Simulation summary

r²SCAN+rVV10 on r²SCAN geometries gives one impact of a neutral 5 eV F atom on amorphous SiO2 slab bearing 1.4 free OH groups per square nanometer (perpendicular impact, aimed 0.34 Å laterally from an O atom lying 0.6 Å beneath the top and 1.46 Å from a Si atom 1.2 Å beneath the top, 0 K slab) (remark: not checked against measurements; one trajectory, not a mean; a learned potential made the glass) a lasting energy change (of the relaxed slab holding the F and whatever left it, at rest, over the untouched slab and the free projectile) of -2.53 eV.

r²SCAN+rVV10 on r²SCAN geometries predicts that one impact of a neutral 50 eV Ar atom on fluorinated monoclinic HfO2(-111) at a coverage of 18.3 F nm⁻² (incident along the normal, on a line that passes 1.88 Å from F 1.8 Å above the top and 1.18 Å from F 1.2 Å above the top, slab at 0 K) (remark: not checked against measurements; one trajectory, not a mean) has a lasting energy change (of the relaxed slab and whatever left it, at rest, over the untouched slab and the free projectile) of 6.76 eV.

r²SCAN+rVV10 on r²SCAN geometries predicts that one impact of a neutral 50 eV Ar atom on restructured bare β-Si3N4(0001) surface (perpendicular impact, aimed 0.67 Å laterally from a N atom lying 0.5 Å beneath the top and 1.64 Å from a Si atom 0.9 Å beneath the top, 0 K slab) (remark: not checked against measurements; one trajectory, not a mean) has a lasting energy change (of the relaxed slab and whatever left it, at rest, over the untouched slab and the free projectile) of 4.61 eV.

RPBE on r²SCAN geometries gives one impact of a neutral 25 eV F atom on adsorbate-free buckled-dimer Si(100)-p(2×2) surface (incidence along the surface normal, lateral distance 1.79 Å to an Si atom at the top and 0.84 Å to an Si atom 1.4 Å below the top, slab temperature 0 K) (remark: not checked against measurements; not converged with the k-mesh; one trajectory, not a mean) a lasting energy change (of the relaxed slab holding the F and whatever left it, at rest, over the untouched slab and the free projectile) of -1.05 eV.